Calculations on the gas-phase reaction ReMe(CO)5 → Re(CO)5 + Me with PBE0-D3(BJ) yield an initial-state Re-C bond length for the ligand that is lost of 2.273 angstrom, a total Mayer-Wiberg bond order to the leaving ligand of 0.52, a relaxed force constant of the dissociating bond of 163 N/m, a total Bader charge of the departing ligand in the reactant complex of -0.33 e and an electronic dissociation energy to unrelaxed fragments of 279 kJ/mol.

Calculations on the gas-phase reaction ReCp(CO)2(NCMe) → ReCp(CO)(NCMe) + CO (NCMe: acetonitrile) with PBE0-D3(BJ) yield an initial-state Re-C bond length for the ligand that is lost of 1.891 angstrom, a total Mayer-Wiberg bond order to the leaving ligand of 1.25, a relaxed force constant of the dissociating bond of 407 N/m, a total Bader charge of the departing ligand in the reactant complex of -0.38 e and an electronic dissociation energy to unrelaxed fragments of 342 kJ/mol.

Calculations on the gas-phase reaction ReCp(CO)2(PF3) → ReCp(CO)(PF3) + CO with PBE0-D3(BJ) yield an initial-state Re-C bond length for the ligand that is lost of 1.906 angstrom, a total Mayer-Wiberg bond order to the leaving ligand of 1.17, a relaxed force constant of the dissociating bond of 398 N/m, a total Bader charge of the departing ligand in the reactant complex of -0.32 e and an electronic dissociation energy to unrelaxed fragments of 349 kJ/mol.

With PBE0-D3(BJ), we obtain for the gas-phase reaction ReCp(CO)2(OH2) → ReCp(CO)(OH2) + CO an initial-state Re-C bond length for the ligand that is lost of 1.885 angstrom, a total Mayer-Wiberg bond order to the leaving ligand of 1.31, a relaxed force constant of the dissociating bond of 412 N/m, a total Bader charge of the departing ligand in the reactant complex of -0.43 e and an electronic dissociation energy to unrelaxed fragments of 359 kJ/mol.

Calculations on the gas-phase reaction Re(CO)5 → Re(CO)4 + CO with PBE0-D3(BJ) yield an initial-state Re-C bond length for the ligand that is lost of 1.990 angstrom, a total Mayer-Wiberg bond order to the leaving ligand of 0.85, a relaxed force constant of the dissociating bond of 274 N/m, a total Bader charge of the departing ligand in the reactant complex of -0.24 e and an electronic dissociation energy to unrelaxed fragments of 254 kJ/mol.